We ran r²SCAN on the (110) HgCd₄O₅ surface (I4/m, tetragonal) (half a layer of HgO termination above CdO) and found that its surface energy is 1.01 J/m².

When the (010) surface of NpI3 (Cmcm) (ending in I over 2 I) is calculated with r2SCAN+rVV10, the surface energy is 0.13 J/m².

We ran r²SCAN on the (110) Au₂ZrAl surface (Fm-3m, cubic) (Au₂ZrAl termination above Au₂ZrAl) and found that its surface energy is 1.37 J/m².

When the (110) surface of ThTi2O6 (C2/c) (ending in O over O and Ti) is calculated with r²SCAN, the surface energy is 0.93 J/m².

We ran r²SCAN on the (100) BaMg₅Ag₂ surface (Immm, orthorhombic) (BaMg₅Ag₂ termination above BaMg₅Ag₂) and found that its surface energy is 0.70 J/m².

We ran r²SCAN on the (110) cubic dimagnesium germanide surface (Mg₂Ge termination above Mg₂Ge) and found that its surface energy is 0.88 J/m².

We ran r²SCAN on the (101) Li₂TaO₃ surface (Immm, orthorhombic) (half a layer of TaO termination above LiO) and found that its surface energy is 1.00 J/m².

We ran r²SCAN on the (103) Co₃Al₂Si surface (P4/mmm, tetragonal) (Co₃Al₂Si termination above Co₃Al₂Si) and found that its surface energy is 2.07 J/m².

We ran r²SCAN on the (1-10) Na₂ZrGe₂O₇ surface (P-1, triclinic) (O termination above O and Na) and found that its surface energy is 0.76 J/m².

When the (10-11) Sr₂Rh₃Ir surface (R-3m, rhombohedral) (half a layer of Rh termination above Sr) is calculated with r²SCAN, the surface energy is 1.19 J/m².

When the (110) surface of scheelite-type barium molybdate(VI) (O termination above O) is calculated with r²SCAN, the surface energy is 0.62 J/m².

When the (100) HfNbCoSi₂ surface (C2/m, monoclinic) (Hf termination above Si) is calculated with r²SCAN, the surface energy is 2.52 J/m².

We ran r²SCAN on the (001) β-Na₂CuP₂O₇ surface (half a layer of CuO₂ termination above O) and found that its surface energy is 0.61 J/m².

When the (110) InNbF₆ surface (Fm-3m, cubic) (2 F termination above InNbF₂) is calculated with r²SCAN, the surface energy is 0.07 J/m².

We ran r2SCAN+rVV10 on the (11-2) La₆SiSe₃S₂ surface (C2/m, monoclinic) (La₆SiSe₃S₂ termination above La₆SiSe₃S₂) and found that its surface energy is 0.77 J/m².

We ran r2SCAN+rVV10 on the (010) surface of H₅As₃O₁₀ (triarsenic acid) (P-1, triclinic) (H termination above O and H) and found that its surface energy is 0.31 J/m².